rev-vdW-DF2//r2SCAN+rVV10 run on amorphous HfF4, reaction Hf(OCH3)2* + 2 F* → Hf vacancy + HfF2(OCH3)2(g) at a top Hf atom (originally bonded to 6 F), 1.39 nm² cell (remark: not checked against measurements; one site of one small amorphous model) finished: etch product desorption energy = 2.92 eV
r2SCAN+rVV10 run on clean MgO(100), reaction MgCl2(CO)* + 2 H* (on O) → Mg vacancy holding 2 H + MgCl2(CO)(g) at a top Mg atom (originally bonded to 5 O), 1.41 nm² surface cell (remark: not checked against measurements; a state may be metastable) finished: etch product desorption energy = 2.83 eV
RPBE//r2SCAN+rVV10 run on F-terminated m-HfO₂(-111) (18.3 F nm⁻²), reaction Hf(py)2* + 4 F* → Hf vacancy + HfF4(py)2(g) (py = pyridine) at a top Hf atom (originally bonded to already come out onto the surface, 6.3 Å from its site, and has 6 F), with surface reconstruction, 1.31 nm² surface cell (remark: not checked against measurements; crowded by its periodic images; the surface has many rebuilt forms, and lower ones may exist; the surface is metastable, as it has a lower form) finished: etch product desorption energy = 0.56 eV
RPBE//r2SCAN+rVV10 run on (100) surface of HfF₄, reaction Hf(CH3)2* + 2 F* → Hf vacancy + HfF2(CH3)2(g) at a top Hf atom (originally bonded to 6 F), 1.52 nm² surface cell (remark: not checked against measurements) finished: etch product desorption energy = 0.27 eV
ωB97M-V//r2SCAN+rVV10 run on fivefold site of ScF₃(100), reaction ScCl2* + F* → Sc vacancy + ScFCl2(g) at a top Sc atom (originally bonded to 5 F), 1.62 nm² surface cell (remark: not checked against measurements; a state may be metastable; the vacancy's form may be peculiar to r2SCAN+rVV10) finished: etch product desorption energy = 5.42 eV
HSE06-D3(BJ)//r2SCAN+rVV10 run on α-AlF₃(01-12) plus one AlF₃ unit, reaction AlCl* + 2 F* → AlF2Cl(g) at the added Al atom (originally bonded to 5 F), 1.92 nm² surface cell (remark: not checked against measurements) finished: etch product desorption energy = 3.12 eV
HSE06-D3(BJ)//r2SCAN+rVV10 run on β-ZrF4(100), reaction Zr(CH3CN)* + 4 F* → Zr vacancy + ZrF4(CH3CN)(g) at a top Zr atom (originally bonded to 6 F), 1.54 nm² cell (remark: not checked against measurements) finished: etch product desorption energy = 3.83 eV
ωB97M-V//r2SCAN+rVV10 run on (0001) surface of LaF₃, reaction La(DME)* + 3 F* → La vacancy + LaF3(DME)(g) (DME = 1,2-dimethoxyethane) at a top La atom (originally bonded to 9 F), 1.33 nm² surface cell (remark: not checked against measurements) finished: etch product desorption energy = 6.22 eV